Task: estimate the DFT-PBE result for ordered AlP0.25As0.75 in Pmm2.
Answer: volume per atom 23 Å³/atom

Q: What does DFT (LDA) give for LiLaIn6 in P4/mmm (ε_[110] = +3%, uniaxial)?
A: The average DOS within approximately ±0.2 eV of the Fermi level is 0.486 states/eV per atom.